First-principles data

HfZrO4 (space group Pc), Sc on Hf's site, net spin 2 μB at charge +1 and 1 μB at charge 0 / DFT-r2SCAN (remark: the same atoms are lower as another defect; one charge would lose its carrier to a band; the host also self-traps holes; such energies were too low in their lab check) / vertical excitation energy from the VBM to the defect level, initial charge state +1: 0.73 eV
monoclinic HfO2 (space group P21/c), Si on Hf's site next to Si on Hf's site, net spin 1 μB at charge +1 and 0 μB at charge 0 / HISS (remark: the host also self-traps holes; such values missed their lab check) / vertical excitation energy from the VBM to the defect level, initial charge state +1: 3.37 eV
monoclinic Ga₂O₃, zinc replacing gallium (Zn_Ga), Ga site in a shell of 4 O, mean radius 1.84 Å, charge states +1 and 0 with net moments of 2 μB and 1 μB respectively, the 0 state being metastable / HISS (remark: the host also self-traps holes; such values missed their lab check) / vertical excitation energy from the VBM to the defect level, initial charge state +1: 2.73 eV